ZrNbC2 [R-3m], -0.75% uniaxial strain along [0001]
functional: PBE
average lateral strain: 0.180 %

Fe3Co2Pd [P4/mmm]
functional: PBEsol
formation enthalpy: -0.02 eV per atom